Relaxed structures from a DFT study of the aqueous cleavage of the Si-N bond of Si(NH2)(OH)2-NHSiH3 (a cluster model of silicon nitride) by two HF; 3 further explicit waters, its parts already together

They can include metastable forms and fragments. Learned potentials proposed many of the starting structures.

The reactants' complex (2 F, 16 H, 2 N, 5 O and 2 Si atoms, singlet), relaxed in B3LYP-D4 in a continuum of water:
27
pbc="F F F"
N -0.618 0.507 1.083
Si -0.492 1.065 -0.672
O -1.372 -0.006 -1.502
O 1.086 1.161 -0.962
N -1.257 2.567 -0.795
Si -2.852 2.953 -1.38
F 1.248 -2.934 -0.745
F -0.474 -2.357 -2.137
O 0.343 -2.093 1.612
O 2.591 -0.721 2.417
O 2.771 -0.716 -0.353
H -0.083 1.111 1.721
H -1.591 0.531 1.415
H -1.037 -0.913 -1.735
H 1.743 0.425 -0.726
H -0.698 3.374 -0.511
H -2.94 2.905 -2.862
H -3.171 4.327 -0.926
H -3.84 1.994 -0.832
H 2.834 -0.695 0.631
H 0.36 -2.647 -1.479
H 0.64 -2.523 0.773
H -0.24 -2.727 2.056
H 1.794 -1.291 2.321
H 3.24 -1.266 2.887
H -0.278 -0.473 1.247
H 2.295 -1.556 -0.546

The products' complex (2 F, 16 H, 2 N, 5 O and 2 Si atoms, singlet), relaxed in B3LYP-D4 in a continuum of water:
27
pbc="F F F"
N -2.903 0.847 0.847
Si -1.448 1.295 -0.369
O -1.539 -0.242 -0.943
O -0.577 1.698 0.983
N 0.41 -1.804 0.995
Si 1.012 -0.991 2.41
F -0.202 1.775 -1.439
F -2.448 2.422 -1.011
O 2.515 1.297 -1.085
O 0.083 -1.199 -2.876
O 2.203 -1.478 -1.183
H -2.646 0.087 1.485
H -3.742 0.539 0.346
H 0.909 -1.333 -2.34
H 0.325 2.014 0.828
H -0.352 -1.359 0.473
H 1.812 0.188 2.002
H 1.89 -1.961 3.11
H -0.038 -0.534 3.36
H 0.18 -2.791 1.121
H -3.183 1.64 1.434
H 2.414 -0.519 -1.114
H 1.571 1.524 -1.21
H 1.642 -1.658 -0.383
H 0.329 -0.558 -3.561
H -0.94 -0.507 -1.69
H 2.725 1.607 -0.19

An intermediate (2 F, 16 H, 2 N, 5 O and 2 Si atoms, singlet), relaxed in B3LYP-D4 in a continuum of water:
27
pbc="F F F"
N -0.244 2.974 2.01
Si -0.1 1.577 0.681
O -1.728 1.41 0.706
O 0.904 0.758 1.679
N 0.134 0.336 -0.829
Si 1.741 0.311 -1.659
F -0.692 -2.24 -0.104
F 0.555 2.72 -0.306
O -2.902 -0.868 -0.142
O 1.365 -1.87 1.431
O -0.183 -3.352 -2.43
H 0.666 3.378 2.254
H -0.652 2.62 2.882
H -2.171 0.597 0.34
H 2.158 -2.153 0.951
H -0.577 0.589 -1.527
H 1.906 -1.021 -2.277
H 2.786 0.552 -0.647
H 1.719 1.37 -2.686
H -0.137 -0.631 -0.538
H -0.839 3.75 1.701
H -3.527 -1.17 0.533
H -2.129 -1.495 -0.091
H 1.131 -0.201 1.54
H 0.595 -2.136 0.856
H -0.364 -2.929 -1.552
H 0.587 -2.876 -2.775

An intermediate (2 F, 16 H, 2 N, 5 O and 2 Si atoms, singlet), relaxed in B3LYP-D4 in a continuum of water:
27
pbc="F F F"
N 0.621 -2.553 0.033
Si 0.504 -0.687 0.65
O 2.141 -0.593 0.312
O -0.543 -0.43 -0.627
N -0.083 -1.198 2.19
Si -0.517 -0.191 3.528
F -0.798 1.226 -4.046
F 0.439 0.972 1.166
O 0.661 3.33 -0.196
O -0.065 -0.92 -3.195
O -1.473 2.015 -1.406
H -0.288 -3.027 0.037
H 1.256 -3.118 0.605
H 2.541 0.266 0.511
H -0.236 -0.844 -2.213
H -0.208 -2.195 2.357
H -1.621 0.754 3.219
H 0.619 0.608 4.057
H -0.981 -1.096 4.613
H -1.283 1.894 -2.356
H -0.496 0.308 -3.726
H 0.68 2.551 0.397
H 0.442 4.08 0.377
H -0.626 -1.647 -3.509
H 0.972 -2.605 -0.928
H -0.767 2.615 -1.075
H -0.89 0.487 -0.776
